formula, space group, functional, result
Li₆Cd₅SnSb₄, I4̄, r2SCAN, mass density 5.33 g cm⁻³; signed distance to the hull of all other phases (positive above) 10 meV atom⁻¹; energy of cohesion 2.21 eV per atom
Mg₂Zn₃Ti₅O₁₅, Cc, "r2SCAN+U, of the electrons alone, at long wavelengths", refractive index (RI) 2.265; Δn 0.114